First-principles data

PBEsol predicts that tetragonal Rb$_2$HCl (space group P4/mmm, No. 123) has a unit-cell parameter a of 4.501 Å, a lattice parameter c of 6.363 Å, a ρ of 2.672 g/cm^3 and an average nearest-neighbour interatomic distance of 3.181 Å.
SCAN gives hexagonal Re$_2$GaC (space group P6$_3$/mmc, No. 194) a N(E) within ~0.2 eV of E$_F$ of 0.729 states/eV per atom.
TPSS gives orthorhombic SrTaNO$_2$ (space group Pmc2$_1$, No. 26) (+2% uniaxial strain along [010]) a hole conductivity effective mass (directional harmonic mean) of 0.670 m0, a median of the energy distribution of optical transitions of 5.682 eV, an E(ε) − E(0) of 3.668 meV/atom and a stress along the uniaxial loading direction (positive for tension) of 4.483 GPa.
PBEsol+DMFT predicts that tetragonal GeV$_2$C$_2$Sn (space group I$\bar{4}$m2, No. 119) has a long-time d-shell moment in the paramagnet (maximum over sites) of 1.135 μB, a max. instantaneous d moment of 2.104 μB and a quasiparticle mass enhancement of 2.239.
LDA predicts that TiNi2Pt (space group P4/mmm) has an average v$_F$ of 2.266 10⁵ m/s.
HSE06 predicts that rhombohedral Al$_6$Si$_5$ (space group R$\bar{3}$c, No. 167) (at 10 GPa) has a volume of 17.3 A^3/atom.
PET-OMat-S (machine-learned potential) gives rhombohedral Zn$_6$S$_5$Te (space group R3, No. 146) a VRH shear modulus G of 29.29 GPa, a Young's modulus (Voigt–Reuss–Hill average) of 76.01 GPa, an elastic tensor component C$_{11}$ of 104.6 GPa, an elastic tensor component C$_{12}$ of 47.69 GPa, an elastic tensor component C$_{13}$ of 34.10 GPa and an elastic tensor component C$_{33}$ of 122.9 GPa.
HSE06 gives trigonal MgCdBe$_2$S$_4$ (space group P3m1, No. 156) an incompressibility of 71 GPa.
rev-vdW-DF2 gives AgCuS6 (space group C2/m) a volume of 21.0 A^3/atom.
PBEsol predicts that orthorhombic NbV$_2$P (space group Cmcm, No. 63) (-2% biaxial strain in the (001) plane) has a volume of 13.4 A^3/atom.
As measured, unstrained CO2 (cubic, Pa-3) has a density of 1.56 g/cm³ (194 K). HSE06+D3 predicts that CO2-III (space group Cmce) (+1.2% uniaxial strain along [100]) has a unit-cell parameter a of 5.649 Å, a b of 4.957 Å, a lattice parameter c of 6.540 Å, a ρ of 1.596 g/cm^3, an average nearest-neighbour interatomic distance of 1.162 Å and a shortest bond length from C to its first coordination sphere of 1.162 Å.
r2SCAN predicts that tetragonal magnesium telluride (MgTe) (space group P4$_2$/mnm, No. 136) (+1% uniaxial strain along [100], other dimensions held) has an E$_{onset}$ (α = 10 μm⁻¹) of 3.872 eV, a reflectance (589 nm) of 16.84 %, a refractive index at a wavelength of 589 nm of 2.392, an absorption index k at 589 nm of 0.000, a refractive index at a wavelength of 193 nm of 1.758 and an absorption index k at 193 nm of 2.207.
HSE06 predicts that tetragonal Cs$_2$AgBr$_7$ (space group I4/mmm, No. 139) (remark: doubtful) has a hole conductivity effective mass (directional harmonic mean) of 0.673 m0.
SCAN+rVV10 predicts that ScAgZrSe4 (space group Imma) has a theoretical direct gap E$_g$,dir of 0.475 eV.
r2SCAN predicts that MoAs (space group Cmcm) has a ΔE$_f$ of -0.17 eV atom⁻¹.
PBEsol gives trigonal Ta$_3$Nb$_2$CN$_4$ (space group P3m1, No. 156) a N(E) within ~0.2 eV of E$_F$ of 0.302 states/eV per atom.